Computed values

crystal & symmetry & functional & result \\
\hline
rhombohedral HgMgSeTe & R3m, rhombohedral & GGA-PBE & atomic volume 31.9 Å^3/atom \\
rhombohedral MgCdSn2O6 & R3, rhombohedral & GGA-PBEsol & orientationally averaged effective hole mass (harmonic average) 2.294 m₀ \\